Simulation summary

Crystal; Symmetry; Case; Theory; Remark; Result; observed
ordered AlSb0.4As0.6; Cm; -; DFT-PBEsol; -; average bond length from Sb to its 4 closest atoms 2.642 Å; -
CoNiCu2Al6; P3m1; neutral Al vacancy (next to 6 Al, 4 Cu and 1 Ni), 30-atom cell; DFT-PBEsol; -; density of states within about 0.4 eV of the Fermi energy 0.327 states/eV per atom; -
galena (PbS); Fm-3m; (110)-oriented surface, d_slab = 10.4 Å; DFT-PBEsol; -; γ_surf 0.56 J/m²; -
Ge-III; -; (001)-oriented surface, hydrogen-terminated film, 7.1 Å thick; DFT-HSE06; -; theoretical band gap E_g 2.11 eV; -
face-centered cubic Ni; -; -; DFT-PBE; -; net magnetic moment μ 0.63 μB per atom; saturation moment per atom = 0.6 μB (bulk)
Bi2Sb2Te3Se3; -; 2D slab; DFT-PBE; -; "average nearest-neighbor distance ⟨d_NN⟩ 2.900 Å; vertical height h between the lowest and highest atoms 7.672 Å; a 4.236 Å; lattice parameter b 7.332 Å; average bond length from Te to its 3 closest atoms 3.083 Å; average bond length from Se to its 3 closest atoms 2.927 Å"; -
YVRu2; P4/mmm; -; SevenNet-0 (machine-learned potential); -; "Hill shear modulus 32.73 GPa; Young's modulus (Voigt–Reuss–Hill average) 92.25 GPa; C11 235.9 GPa; C12 149.3 GPa; C13 131.2 GPa; C33 232.8 GPa"; -
AgAu2; P-3m1; (11-20)-oriented surface, d_slab = 7.2 Å; DFT-PBEsol; -; γ_surf 1.20 J/m²; -
chalcopyrite AgGaS2; I-42d; (110) surface, 4.1 Å film; DFT-PBE; -; E_vac − E_VBM 6.29 eV; -
Y3In2N5; R-3m; (11-20) surface, 5.2 Å film; DFT-PBE; -; γ_surf 2.00 J/m²; -
ZrP2; Pnma; (010)-oriented surface, d_slab = 5.2 Å; RPBE; -; conduction band minimum below the vacuum level 3.86 eV; -
Ti2TaBa3O9; P-3m1; neutral O-site vacancy (next to 1 Ta and 1 Ti), supercell size: 30 atoms, reference: pure elements; MACE-MPA-0 (machine-learned potential); -; formation enthalpy 6.31 eV; -
CuAl; R-3m; (11-20)-oriented surface, d_slab = 6.9 Å; DFT-PBEsol; -; WF 4.43 eV; -
GeBi2Te4; R-3m; 2D slab, 1 monolayer; LDA+SOC; -; conduction band minimum below the vacuum level 4.89 eV; -
TiCs2Ge3O9; P6_3/m; neutral Ge-site vacancy, cell size N_atoms = 30; DFT-HSE06; -; "theoretical energy of the lowest unoccupied state relative to the highest occupied state 0.186 eV; total magnetic moment per cell 4 μ_B; maximum local spin moment 0.979 μ_B"; -
InAlO3; R3c; -; DFT-PBE; -; "longitudinal sound velocity v_l (polycrystalline) 7.007 km s⁻¹; S-wave velocity of the polycrystalline material 3.974 km s⁻¹; Debye temperature from elastic constants 600.0 K"; -
ZrHf2S6; C2/m; 2D slab, 1 monolayer; DFT (LDA); doubtful: it includes the strain energy of another functional's geometry; heat of formation -1.72 eV/atom; -
PdBa2O3; -; (100) slab, ~10 Å thick, outermost Ba replaced by Pb; DFT-r2SCAN; -; density of states within about 0.2 eV of the Fermi energy 0.178 states/eV per atom; -
ordered InP0.6Sb0.4; Imm2; -; PET-OMAD-S (machine-learned potential); -; "Hill shear modulus 24.03 GPa; Young's modulus (Voigt–Reuss–Hill average) 62.59 GPa; isotropic Poisson ratio (VRH) 0.302; H_V (empirical estimate) 3.629 GPa; longitudinal sound velocity v_l (polycrystalline) 4.010 km s⁻¹; S-wave velocity of the polycrystalline material 2.135 km s⁻¹"; -
VCdAgO4; Pnma; Ag-site Mg, substituted fraction x = 1/4; DFT-PBE; doubtful: the moment doesn't fit the electron count, so bands are partly filled on this k-mesh; "total magnetic moment per cell 0.668 μ_B; maximum local spin moment 0.317 μ_B"; -
Hg2Y2Cs2Se5S; Amm2; -; DFT-r2SCAN; -; "hole eff. mass (directional harmonic avg.) 0.546 m_e; enthalpy of mixing ΔH_mix from the Cmcm end members CsYHgSe3 and CsYHgS3 0.051 meV atom⁻¹"; -
CuNi2I6; C2/m; -; PBE+D3(BJ); not the ground state; volume per atom 27.8 Å³ per atom; -
Zn3CdMgSe5; R3m; (11-20)-oriented surface, d_slab = 4.1 Å; DFT-PBEsol; -; "average nearest-neighbor distance ⟨d_NN⟩ 2.403 Å; slab thickness between the outermost nuclei 2.829 Å; shortest nearest-neighbor distance 2.365 Å"; -
zinc-blende Sn0.5Ge0.5; -; (110)-oriented surface, hydrogen-terminated film, 4.4 Å thick; DFT-PBE; -; "nucleus-to-nucleus film thickness excluding hydrogen atoms 2.125 Å; minimum interatomic distance excluding H atoms 2.642 Å"; -